Simulation summary

## C14H14B2N2O12Pt (P-1)
r2SCAN+rVV10 results
energy above hull: 231 meV/atom
cohesive energy: 5.19 eV/atom
density: 2.40 g/cm³
formation energy with spin-orbit coupling: -0.678 eV/atom